DFT results

Within DFT (r2SCAN), Hf2ZnN (space group Cmcm) is found to have an absorption cross section per particle volume (C_abs/V) for a small sphere immersed in water, 400 to 700 nm of 15 μm²/μm³ and an absorption cross section per particle volume (C_abs/V) for a small sphere immersed in water, 700 to 1350 nm of 5.3 μm²/μm³.

Within r²SCAN+U, K4CaNp3O12 (space group Im-3m) is found to have an E_hull of 0.0 meV atom⁻¹ and a theoretical density of 5.87 g/cm³.

Within DFT (r2SCAN), ScAu2Sn (space group Cmcm) is found to have a per-atom electron population of the occupied Sc(3d) states of 1.8, a Sc 3d-band center vs. E_F (occupied states) of -2.72 eV, a per-atom electron population of the occupied Au(5d) states of 9.6, an Au 5d-band center vs. E_F (occupied states) of -5.39 eV, a per-atom electron population of the occupied Sn(5s) states of 1.6 and a Sn 5s-band center vs. E_F (occupied states) of -7.55 eV.

MgCoSb (space group P4/nmm) was studied in DFT (r2SCAN), where its plasma frequency ω_p equals 3.03 eV, its rms Fermi velocity ⟨v_F²⟩^(1/2) equals 3.83 ×10⁵ m/s, its ρλ equals 21.4 ×10⁻¹⁶ Ω m², its ħω_p,min equals 1.42 eV, its highest plasma frequency ω_p in any direction equals 3.57 eV and its product of bulk resistivity and mean free path (ρ_0λ) along the optimal axis equals 15.9 ×10⁻¹⁶ Ω m².